tetragonal TaPd5Si (P4/mmm, No. 123) by HSE06 → bulk modulus B0 203 GPa